DFT results

Within HSE06@PBE, AlGa2P2As in Imm2 is found to have a calculated smallest direct gap of 2.296 eV.

SnSi5 in P3m1 (+1.2% shear strain between [0001] and [11-20]) was studied in PET-MAD-S 1.6 (machine-learned potential) (remark: without LO-TO splitting), where its top optical phonon equals 494 cm⁻¹.

Within DFT-LDA, TaV3N4 in R-3m is found to have an energy of formation of -1.6 eV per atom.

Within HSE06@PBE, ordered Sn0.25Ge0.25Si0.5O2 in P1 (-0.5% (001) biaxial strain) is found to have a calculated band gap of 4.9 eV.

Nb2MoN3 in Immm was studied in DFT-LDA, where its energy of formation equals -1.1 eV per atom.

ordered ZnSe0.25Te0.75 in Pm was studied in DFT (PBEsol), where its calculated band gap equals 0.8 eV.

Within DFT (PBE), LuScTa2O8 in C2 (-3% (001) biaxial strain) is found to have a volume of 11 Å³ per atom.

Cu3GeO4 in Cm was studied in SevenNet-0 (machine-learned potential) (remark: doubtful: it includes the strain energy of another functional's geometry), where its energy of formation equals -0.6 eV per atom.

TiNbCo4 in F-43m was studied in PET-OMat-S (machine-learned potential), where its lowest optical phonon at the zone centre (negative if imaginary) equals 33.17 cm⁻¹.

ordered AlSb0.25P0.75 in P-43m (uniaxial strain ∥ [001]: +1%) was studied in AM05, where its lowest optical phonon at the zone centre (negative if imaginary) equals 98.01 cm⁻¹.

A sheet of NbWS2Se2 was studied in DFT (PBE) (remark: doubtful), where its work function equals 5.8 eV.

Within HSE06@PBE, MgTaNbO6 in P-421m (-1.6% uniaxial strain along [001]) is found to have a calculated band gap of 4.4 eV.

Mg4SeTe3 in P3m1 (+0.75% biaxial strain in the (0001) plane) was studied in PET-OMat-S (machine-learned potential), where its energy relative to the unstrained cell equals 0.672 meV/atom and its mean in-plane stress, positive in tension equals 0.441 GPa.

Within r2SCAN meta-GGA, ordered Na0.75Li0.25NbO3 in C2 is found to have a hole mass (harmonic mean over directions) of 3.362 m_e.

Within MACE-MPA-0 (machine-learned potential), Ti4WC5 in R-3m (-0.8% biaxial strain in the (0001) plane) is found to have an energy relative to the unstrained cell of 2.442 meV/atom and a mean in-plane stress, positive in tension of -4.864 GPa.

CuMnSb in I-4m2 (-1% (100) biaxial strain) was studied in DFT (PBE), where its volume equals 19 Å³ per atom.